Computed values

[r2SCAN] Cu₃Al (space group Pmmn, orthorhombic), Al on Cu's site paired with one Cu vacancy, with lattice parameters ordered a < b (remark: this method missed its lab check on diffusion in compounds; a lower path may exist): migration barrier along c = 0.94 eV, defect formation energy plus migration barrier along the c axis, stoichiometric crystal at 300 °C = 2.25 eV, c-direction migration barrier E_m (reference: lowest metastable intermediate on the path) = 0.86 eV